CaNbRh (P4/nmm, no. 129); r2SCAN+rVV10; absolute value of the nuclear quadrupole coupling constant of niobium: 11.7 MHz; Nb NQR frequency ν_NQR (highest line): 1.96 MHz; Rh-site Vzz: -7.84 ×10²¹ V/m²; rhodium electric field gradient (EFG) asymmetry parameter: 0.00
ScPd2AgAl2 (P-3m1, no. 164); r2SCAN meta-GGA; absolute value of the nuclear quadrupole coupling constant of palladium: 82.4 MHz; Pd NQR frequency ν_NQR (highest line): 24.7 MHz; Al-site Vzz: 2.45 ×10²¹ V/m²; aluminum electric field gradient (EFG) asymmetry parameter: 0.00; absolute value of the nuclear quadrupole coupling constant of aluminum: 8.68 MHz; Al NQR frequency ν_NQR (highest line): 2.60 MHz
Rb2NaZrOF5 (I4mm, no. 107); r2SCAN meta-GGA; absolute value of the nuclear quadrupole coupling constant of sodium: 1.34 MHz; Na NQR frequency ν_NQR (highest line): 0.669 MHz; Zr-site Vzz: -10.1 ×10²¹ V/m²; zirconium electric field gradient (EFG) asymmetry parameter: 0.00; absolute value of the nuclear quadrupole coupling constant of zirconium: 42.9 MHz; Zr NQR frequency ν_NQR (highest line): 12.9 MHz
NiCoSnF6 (P312); r2SCAN+U; absolute value of the nuclear quadrupole coupling constant of cobalt: 98.0 MHz; Co NQR frequency ν_NQR (highest line): 21.0 MHz; Sn-site Vzz: -2.34 ×10²¹ V/m²; tin electric field gradient (EFG) asymmetry parameter: 0.00; F-site Vzz: -6.89 ×10²¹ V/m²; fluorine electric field gradient (EFG) asymmetry parameter: 0.21
Y8ZnTe4S3 (R-3m, no. 166); r2SCAN+rVV10; absolute value of the nuclear quadrupole coupling constant of sulfur: 1.94 MHz; S NQR frequency ν_NQR (highest line): 1.05 MHz
CaHfBr6 (P-31m, no. 162); r2SCAN+rVV10; absolute value of the nuclear quadrupole coupling constant of hafnium: 295 MHz; Hf NQR frequency ν_NQR (highest line): 63.2 MHz; Br-site Vzz: 14.1 ×10²¹ V/m²; bromine electric field gradient (EFG) asymmetry parameter: 0.93; absolute value of the nuclear quadrupole coupling constant of bromine: 105 MHz; Br NQR frequency ν_NQR (highest line): 59.7 MHz
Sr2NiRhO6 (P21/c); r2SCAN+U; absolute value of the nuclear quadrupole coupling constant of nickel: 0.886 MHz; Ni NQR frequency ν_NQR (highest line): 0.476 MHz; Rh-site Vzz: -0.68 ×10²¹ V/m²; rhodium electric field gradient (EFG) asymmetry parameter: 0.74
Cs2KInSb2 (Ibam, no. 72); r2SCAN+rVV10; absolute value of the nuclear quadrupole coupling constant of potassium: 3.29 MHz; K NQR frequency ν_NQR (highest line): 1.81 MHz; In-site Vzz: -0.60 ×10²¹ V/m²; indium electric field gradient (EFG) asymmetry parameter: 0.77; absolute value of the nuclear quadrupole coupling constant of indium: 11.1 MHz; In NQR frequency ν_NQR (highest line): 1.76 MHz
Hf3NiRh2Ga3 (P-62m, no. 189); r2SCAN meta-GGA; absolute value of the nuclear quadrupole coupling constant of nickel: 17.6 MHz; Ni NQR frequency ν_NQR (highest line): 8.78 MHz; Rh-site Vzz: 16.6 ×10²¹ V/m²; rhodium electric field gradient (EFG) asymmetry parameter: 0.00; Ga-site Vzz: 4.64 ×10²¹ V/m²; gallium electric field gradient (EFG) asymmetry parameter: 0.81
Ca3Co4As4 (I-43m, no. 217); r2SCAN meta-GGA; absolute value of the nuclear quadrupole coupling constant of cobalt: 5.24 MHz; Co NQR frequency ν_NQR (highest line): 1.12 MHz; As-site Vzz: -6.74 ×10²¹ V/m²; arsenic electric field gradient (EFG) asymmetry parameter: 0.00; absolute value of the nuclear quadrupole coupling constant of arsenic: 50.7 MHz; As NQR frequency ν_NQR (highest line): 25.3 MHz
LaCuAs2 (Fmm2); r2SCAN meta-GGA; absolute value of the nuclear quadrupole coupling constant of copper: 3.90 MHz; Cu NQR frequency ν_NQR (highest line): 1.95 MHz
Rb2ZnCo3F12 (P-1, no. 2); r2SCAN+U; absolute value of the nuclear quadrupole coupling constant of zinc: 12.5 MHz; Zn NQR frequency ν_NQR (highest line): 3.43 MHz
ZrTiRh6 (P63/mmc); r2SCAN meta-GGA; absolute value of the nuclear quadrupole coupling constant of titanium: 5.88 MHz; Ti NQR frequency ν_NQR (highest line): 1.26 MHz
Y3Zr2TaN6 (C2/m, no. 12); r2SCAN meta-GGA; absolute value of the nuclear quadrupole coupling constant of tantalum: 139 MHz; Ta NQR frequency ν_NQR (highest line): 26.6 MHz
SrPdAu11 (C2/m, no. 12); r2SCAN meta-GGA; absolute value of the nuclear quadrupole coupling constant of palladium: 80.0 MHz; Pd NQR frequency ν_NQR (highest line): 21.8 MHz
LaMg2Rh2 (P4/mbm, no. 127); r2SCAN meta-GGA; absolute value of the nuclear quadrupole coupling constant of magnesium: 4.40 MHz; Mg NQR frequency ν_NQR (highest line): 1.31 MHz; Rh-site Vzz: 13.2 ×10²¹ V/m²; rhodium electric field gradient (EFG) asymmetry parameter: 0.90
LiMoSiO4 (Cmcm, no. 63); r2SCAN+U; absolute value of the nuclear quadrupole coupling constant of molybdenum: 4.74 MHz; Mo NQR frequency ν_NQR (highest line): 1.40 MHz; Si-site Vzz: 2.14 ×10²¹ V/m²; silicon electric field gradient (EFG) asymmetry parameter: 0.93
CaHf3Zr2N6 (C2/m); r2SCAN meta-GGA; absolute value of the nuclear quadrupole coupling constant of zirconium: 5.98 MHz; Zr NQR frequency ν_NQR (highest line): 1.77 MHz
Zr2Rh5Ga (Pbam); r2SCAN meta-GGA; absolute value of the nuclear quadrupole coupling constant of gallium: 14.2 MHz; Ga NQR frequency ν_NQR (highest line): 7.93 MHz
CaZnGe2O6 (C2/c, no. 15); r2SCAN meta-GGA; absolute value of the nuclear quadrupole coupling constant of zinc: 26.7 MHz; Zn NQR frequency ν_NQR (highest line): 8.00 MHz; Ge-site Vzz: -6.19 ×10²¹ V/m²; germanium electric field gradient (EFG) asymmetry parameter: 0.26; absolute value of the nuclear quadrupole coupling constant of germanium: 29.4 MHz; Ge NQR frequency ν_NQR (highest line): 4.86 MHz
RbGaBP2O8(OH) (P21/c); r2SCAN meta-GGA; absolute value of the nuclear quadrupole coupling constant of gallium: 10.8 MHz; Ga NQR frequency ν_NQR (highest line): 5.52 MHz; H-site Vzz: 4.33 ×10²¹ V/m²; hydrogen electric field gradient (EFG) asymmetry parameter: 0.07; absolute value of the nuclear quadrupole coupling constant of hydrogen: 0.299 MHz; H NQR frequency ν_NQR (highest line): 0.229 MHz
Na2BaMg(PO4)2 (P-3, no. 147); r2SCAN meta-GGA; absolute value of the nuclear quadrupole coupling constant of barium: 58.7 MHz; Ba NQR frequency ν_NQR (highest line): 29.3 MHz; Mg-site Vzz: 0.072 ×10²¹ V/m²; magnesium electric field gradient (EFG) asymmetry parameter: 0.00; absolute value of the nuclear quadrupole coupling constant of magnesium: 0.346 MHz; Mg NQR frequency ν_NQR (highest line): 0.104 MHz
BaPdCuSi2 (I-4m2, no. 119); r2SCAN meta-GGA; absolute value of the nuclear quadrupole coupling constant of palladium: 78.9 MHz; Pd NQR frequency ν_NQR (highest line): 23.7 MHz; Cu-site Vzz: 1.12 ×10²¹ V/m²; copper electric field gradient (EFG) asymmetry parameter: 0.00; absolute value of the nuclear quadrupole coupling constant of copper: 5.96 MHz; Cu NQR frequency ν_NQR (highest line): 2.98 MHz
C17H14ClIO2S (P-1, no. 2); r2SCAN+rVV10; absolute value of the nuclear quadrupole coupling constant of iodine: 1801 MHz; I NQR frequency ν_NQR (highest line): 540 MHz; Cl-site Vzz: 34.7 ×10²¹ V/m²; chlorine electric field gradient (EFG) asymmetry parameter: 0.11; absolute value of the nuclear quadrupole coupling constant of chlorine: 68.6 MHz; Cl NQR frequency ν_NQR (highest line): 34.4 MHz
Ta4NiB (P4/mcc, no. 124); r2SCAN meta-GGA; absolute value of the nuclear quadrupole coupling constant of nickel: 5.31 MHz; Ni NQR frequency ν_NQR (highest line): 2.66 MHz; B-site Vzz: 1.20 ×10²¹ V/m²; boron electric field gradient (EFG) asymmetry parameter: 0.00; absolute value of the nuclear quadrupole coupling constant of boron: 1.18 MHz; B NQR frequency ν_NQR (highest line): 0.591 MHz
Cs3KCu2P2 (Pm, no. 6); r2SCAN+rVV10; absolute value of the nuclear quadrupole coupling constant of copper: 57.5 MHz; Cu NQR frequency ν_NQR (highest line): 28.8 MHz
LaPt2GaAl (P4/nmm, no. 129); r2SCAN meta-GGA; absolute value of the nuclear quadrupole coupling constant of gallium: 13.4 MHz; Ga NQR frequency ν_NQR (highest line): 6.71 MHz; Al-site Vzz: -0.55 ×10²¹ V/m²; aluminum electric field gradient (EFG) asymmetry parameter: 0.00; absolute value of the nuclear quadrupole coupling constant of aluminum: 1.96 MHz; Al NQR frequency ν_NQR (highest line): 0.589 MHz
CaVRh2 (P4/mmm); r2SCAN meta-GGA; absolute value of the nuclear quadrupole coupling constant of vanadium: 1.06 MHz; V NQR frequency ν_NQR (highest line): 0.227 MHz; Rh-site Vzz: -3.37 ×10²¹ V/m²; rhodium electric field gradient (EFG) asymmetry parameter: 0.00
CuRuO4 (P21/c); r2SCAN+U; absolute value of the nuclear quadrupole coupling constant of ruthenium: 138 MHz; Ru NQR frequency ν_NQR (highest line): 36.5 MHz
Sc2Cu4As5 (I4/mmm); r2SCAN meta-GGA; absolute value of the nuclear quadrupole coupling constant of copper: 13.7 MHz; Cu NQR frequency ν_NQR (highest line): 6.93 MHz
alpha-alane (aluminum hydride); r2SCAN meta-GGA; absolute value of the nuclear quadrupole coupling constant of hydrogen: 0.093 MHz; H NQR frequency ν_NQR (highest line): 0.073 MHz
Sc2CoGeSi (C2/m); r2SCAN meta-GGA; absolute value of the nuclear quadrupole coupling constant of germanium: 46.5 MHz; Ge NQR frequency ν_NQR (highest line): 7.73 MHz; Si-site Vzz: -2.71 ×10²¹ V/m²; silicon electric field gradient (EFG) asymmetry parameter: 0.70